Computed values

r²SCAN gives an O atom (neighbours Ga at 1.86 Å (which has 5 O), Ga at 1.87 Å (4 O), Ga at 1.90 Å (5 O); 3.82 Å from the defect) at an O vacancy (charge 0; the missing O was bonded to 3 Ga; nearest metals Ga at 1.5 Å, Ga at 1.8 Å, Ga at 2.1 Å, Ga at 3.2 Å and Ga at 3.5 Å) in amorphous indium gallium oxide with an atomic In:Ga ratio of 1:5 (remark: such values missed their lab check; a learned potential made the glass) a C_Q(¹⁷O) of 5.09 MHz and a quadrupolar asymmetry parameter ηQ of 0.53.

scalar-relativistic LDA predicts that the Mg–Tc pair (neutral atoms, isolated) (lowest electronic state found, relative to the separate atoms) (remark: not checked against measurements) has a pair interaction energy at an interatomic distance of 1.1 Å of 59.23 eV, a pair interaction energy at an interatomic distance of 1.2 Å of 37.90 eV, a pair interaction energy at an interatomic distance of 1.3 Å of 24.48 eV, a pair interaction energy at an interatomic distance of 1.4 Å of 16.14 eV, a pair interaction energy at an interatomic distance of 1.5 Å of 10.26 eV and a pair interaction energy at an interatomic distance of 1.6 Å of 6.412 eV.

B2GP-PLYP-D3(BJ)//ωB97X-D3(BJ) predicts that the gas-phase electron-impact dissociative ionization C2F3Cl + e⁻ → Cl⁺ + C2F3 + 2e⁻ (parent molecule: chlorotrifluoroethylene) (remark: this method's mean absolute error is over its lab check's limit) has a thermodynamic energy threshold E_thr at 0 K of 16.98 eV.

RPBE + Boltzmann transport predicts that Ca2Pd3Ge (R-3m, rhombohedral) (remark: the same calculation in r2SCAN missed its lab check) has an electron mean free path λ along a at 295 K, from the ρλ product and the phonon-limited resistivity of 14.2 nm, a phonon-limited electron mean free path at 295 K along the c axis, calculated as ρλ divided by the phonon-limited resistivity of 14.5 nm, a current-weighted electron MFP along a at 295 K of 15.6 nm and a current-weighted electron mean free path along the c axis at 295 K of 15.4 nm.

GGA-PBEsol predicts that polar orthorhombic (Pca21) HfO2 with Lu on 6.25% of the cation sites and compensating vacancies on 1.56% of the O sites (stress-free, one quasi-random Hf30Lu2O63 cell) has a mean static relative permittivity at constant strain of 22.0, an εa at fixed strain (static, long axis) of 19.7, an ε22^S (static) of 23.9 and a static dielectric constant parallel to the polarization axis c at constant strain of 22.6.

r²SCAN gives an O atom (bonded to 1 Ga and 3 Zn; 2.76 Å from the defect) at an O vacancy (charge +2; the missing O was bonded to 2 Ga and 2 Zn; nearest metals Zn at 2.4 Å, Ga at 2.4 Å, Zn at 2.5 Å, Ga at 3.0 Å and Zn at 3.1 Å) in In-Ga-Zn oxide (amorphous, 1:3:6 metal atomic ratio) (remark: not checked against measurements; a learned potential made the glass; without the cell's charged background, about 0.2 eV higher per unit of positive charge; with the core hole its sign may differ) an O 1s binding energy shift without final-state effects, relative to the O average in the defect-free film of -0.18 eV and an initial-state O 1s core-level shift (CLS) from the same atom's binding energy in the pristine structure of 0.30 eV.

optB88-vdW//rev-vdW-DF2 gives adsorbed CH3CHO on Al/Rh-terminated RhAl(110) (remark: the same calculation in rev-vdW-DF2 missed its lab check) an E_ads (negative if bound) of -1.07 eV and a formation energy referenced to gas-phase CH4, H2O and H2 of 1.42 eV.

r2SCAN+rVV10 gives a single Mg adatom at a close-packed step of Mo(110) (remark: this method missed its lab check on barriers; the slab's magnetism may be an artefact) a diffusion barrier for hops on the terrace above the step of 0.201 eV, a ledge diffusion barrier, hopping at the foot of the step of 0.251 eV, an E_hop for descent over the step (from the upper edge) of 0.621 eV and an additional step-edge barrier for hopping down, taken as descent saddle energy minus terrace saddle energy of 0.551 eV.

r2SCAN+rVV10 predicts that SiMe3F adsorbed on bare Ge(100), with buckled dimers (p(2×2)) (coverage 0.78 per nm², intact) (remark: this method missed its lab check) has an adsorption energy E_ads (negative = exothermic) of -0.57 eV.

PBEsol ΔSCF on r2SCAN+rVV10 geometries predicts that a surface O atom (bonded to 2 Al; 4.9 Å below the adsorbate-free surface's top heavy atom) beside reacted MoF6 (split into F5MoO (with O from the slab, with no bond to the surface) and F (on Al)) on amorphous Al2O3 with 7.2 OH per nm² (coverage 0.90 per nm²) (remark: its lab check passed, but had no case like this; one small patch, and a learned potential made the glass; the surface is metastable, as it has a lower form; includes a rearrangement of the slab; other products may be lower) has an O 1s core-level binding energy (CLBE, from the surface's pre-adsorption vacuum level, aligned to one measured peak) of 534.57 eV and a ΔEB(O 1s) relative to the substrate line of -1.47 eV.

r2SCAN+rVV10 gives an O atom (bonded to C; one of 2 alike) of intact adsorbed Cr(CO)6 on bare RuAl(110) (coverage 1.00 per nm²) (remark: at best metastable, as a reacted form is lower) an internuclear distance of the oxygen-carbon bond of 1.15 angstrom and a height relative to the topmost heavy atom of the surface before adsorption of 4.5 angstrom.

DD-r2SCAN predicts that Ag on Hf's site in monoclinic HfO2 (P21/c) (in its lowest form at each charge) (remark: the supercell may bias an open shell's anisotropy; not checked against measurements) has a lowest principal value of the defect elastic dipole, q = -2, Fermi energy at the valence-band maximum (expansion positive) of 4.7 eV, a middle eigenvalue of the elastic dipole tensor, charge state -2, EF at the valence band maximum (positive for lattice expansion) of 10.3 eV and a P_max(q = -2, EF = E_VBM), largest eigenvalue of the elastic dipole tensor (positive = expansion) of 16.7 eV.

ωB97M(2)//PBE0-D3(BJ) gives the gas-phase reaction Ru(allyl)2(cod) → Ru(allyl)2 + cod (cod: 1,5-cyclooctadiene) (remark: not checked against measurements; far from the other functionals; a ground state's spin is unsure) a bond strength as the dissociation enthalpy at T = 298 K of 277.6 kJ/mol.

r²SCAN gives an ordered alloy with Pb on 1 of 16 Si sites in Si (Fd-3m) (neutral Si15Pb cell of symmetry F-43m, in tension along [111], other stresses relaxed) a lateral strain in the [1-10] direction at 15% elongation of -1.7 %, a lateral strain in the [1-10] direction at 16.5% elongation of -1.9 %, a lateral strain in the [1-10] direction at 17.5% elongation of -2.0 %, a lateral strain in the [1-10] direction at 18.8% elongation of -2.2 % and a lateral strain in the [1-10] direction at 20% elongation of -2.3 %.

r2SCAN+rVV10 on rescaled rev-vdW-DF2 geometries gives Zn in place of one Ta atom 4.2 Å below the Si-terminated TaSi2(10-12) surface (remark: the same calculation in rev-vdW-DF2 missed its lab check on pure metals) a formation energy of substitutional Zn on the Ta site (referenced to the elemental solids) of 3.96 eV.

a collision-limit estimate on r2SCAN-D4//PBE0-D3(BJ) gives the gas-phase reaction Zr(NMe2)2(OiPr)2 → Zr(NMe2)2(OiPr) + OiPr (remark: not checked against measurements) a log10 of the upper limit to the high-pressure-limit rate constant (s⁻¹) at 200 °C of -31.2, a log10 of the upper limit to the high-pressure-limit rate constant (s⁻¹) at 300 °C of -22.3 and a log10 of the upper limit to the high-pressure-limit rate constant (s⁻¹) at 400 °C of -16.0.

B2GP-PLYP-D3(BJ)//ωB97X-D3(BJ) gives electron-impact ion-pair formation from gas-phase GeOI giving GeO⁺ and I⁻ (remark: not checked against measurements) a thermodynamic energy threshold E_thr at 0 K of 8.27 eV.

rev-vdW-DF2 gives SiH3_ads on ruthenium (0001) (remark: this method missed its lab check) a formation energy relative to SiH4(g) and H2(g) of -2.60 eV.

r2SCAN+rVV10 predicts that isopropoxodimethylaluminium adsorbed on amorphous SiO2 with 4.1 OH per nm² (1.45 nm² cell) (remark: one patch of a glass that a learned potential made; the reference surface relaxed to a lower form; the slab has a lower form) has a closest approach of the molecule's Al to any surface O atom of 1.99 angstrom, a closest approach of the molecule's O to any surface H atom of 1.37 angstrom, a Δd_max(Al–O)/d0 upon adsorption of 5 % and a net QTAIM (Bader) charge of the adsorbed species of 0.12 e.

r2SCAN-D4//PBE0-D3(BJ) predicts that the gas-phase reaction MoFCl4 → MoFCl3 + Cl has a bond strength as the dissociation enthalpy at T = 298 K of 232.5 kJ/mol.

HSE gives a silver substitutional on zinc (AgZn) in sphalerite zinc selenide a distance between Ag and its nearest neighbor Se in the -1 charge state of 2.54 angstrom and an off-centre displacement of the Ag atom at charge -1 of 0.07 angstrom.

LAK on r2SCAN geometries gives an O atom (bonded to 1 In, 1 Ga and 2 Zn at 1.83 to 2.31 Å) in amorphous In-Ga-Zn oxide (In:Ga:Zn = 5:1:3) (defect-free, quenched sample 4) (remark: such values missed their lab check; a learned potential made the glass) a C_Q(¹⁷O) of 2.48 MHz.

optB88-vdW//PBE0-D3(BJ) predicts that the gas-phase reaction Al(C2H5)2(dmap) → AlH(C2H5)(dmap) + C2H4 (dmap: 1-dimethylamino-2-propoxide) (remark: the same calculation in ωB97M-V missed its lab check on main-group barriers) has a single-step activation enthalpy at 298 K of 181.3 kJ/mol.

r2SCAN-D4/SMD//B3LYP-D4 predicts that the aqueous cleavage of the Si-O bond of Si(OH)-O at a corner of the cage Si4O6, whose other corners bear H (a cluster model of SiO2) by HF with H3O⁺ (3 further explicit waters, etchant at 1 mol/L, its parts already together, associative path) (remark: this method missed its lab check; the change with temperature is unreliable) has a log₁₀(k_TST/s⁻¹) per bond (80 °C, [preassociated etchant] = 1 M) of 4.6.